Simulation summary

## ZnGeN$_2$(010)/cubic ZnS(100) stack
r2SCAN+rVV10 results
interface separation energy: 1.67 J/m^2
shortest interatomic distance across the interface: 1.89 Å
interfacial dipole: 0.81 eV